{"compound": "Al2LuO6Y", "space_group": "P-3m1, trigonal", "method": "LDA", "remark": "doubtful: it includes the strain energy of another functional's geometry", "ΔEf [eV atom⁻¹]": -3.59}